Simulation summary

Compound & Method & Remark & Schottky barrier height for electrons [eV] & Schottky barrier height for holes [eV] \\
\hline
TiC(100)/In$_{2}$Si$_{2}$O$_{7}$(110) contact & r²SCAN+rVV10 with HSE06 band edges & this method failed a lab check: a barrier's change between two metals on one substrate & 1.48 & 3.30 \\